DFT-PBEsol run on Hf2ZrTiO8 (Pmm2) (remark: doubtful: it includes the strain energy of another functional's geometry) finished: formation enthalpy = -3.4 eV/atom
DFT-PBE run on ZnPb3SSe3 (R3m, no. 160) finished: hole conductivity effective mass (directional harmonic mean) = 0.587 m_e, c11 = 38.97 GPa, c12 = 19.67 GPa, c13 = 20.55 GPa, c33 = 60.04 GPa